Au4Ti (space group I4/m), -2% (001) biaxial strain by r2SCAN → unit-cell parameter a 6.403 angstrom, unit cell dimension c 4.101 angstrom, theoretical density 16.51 g/cm3, average distance from each atom to its closest neighbor 2.819 angstrom, distance from gold to the closest atom in its first coordination shell 2.813 angstrom, longest Au–neighbour distance in the first coordination sphere 2.962 angstrom [expt.: unstrained Au4Ti (NiMo4 type, I4/m): a = 6.459 Å]